{"formula": "Zn4P2BrCl", "sg": "I-4", "xc": "PBE0-1/3", "ΔE_mix vs. I-42d Zn2PBr and I-42d Zn2PCl [meV/atom]": 2.751}